Computed values

the breaking of the Si-O bond in a cluster model of SiGe oxide, SiF3-OGe(OH)3, on reaction with H3PO4 in the aqueous phase (associative pathway, 3 additional explicit waters, etchant concentration 1 mol/L) was studied in ωB97M-V/SMD//B3LYP-D4 (remark: this method missed its lab check; the change with temperature is unreliable), where its Gibbs free energy of activation ΔG‡ at 80 °C for the greatest climb from the reactants or any previously reached minimum equals 50.3 kJ mol⁻¹, its per-bond log10 TST rate (rate in s⁻¹) for 1 M etchant at T = 80 °C equals 5.4, its Gibbs free energy of activation ΔG‡ at 160 °C for the greatest climb from the reactants or any previously reached minimum equals 70.0 kJ mol⁻¹ and its per-bond log10 TST rate (rate in s⁻¹) for 1 M etchant at T = 160 °C equals 4.5.